DFT results

formula, system, theory, remark, shortest bond length Co-Si [Å], longest bond length Co-Si [Å], bond length Co-Cl (to the adsorbate) [Å]
"bare CoSi2(111), ending in a Si-Co-Si trilayer", "surface Co atom (bonded to 7 Si, and to Cl of the adsorbate; 0.5 Å below the adsorbate-free surface's top heavy atom) beside reacted WCl5 (split into Cl2W (on Co and Si), 2 × Cl (on Si) and Cl (on Co and Si)), coverage 0.91 per nm²", r2SCAN+rVV10, other products may be lower, 2.26, 2.38, 2.37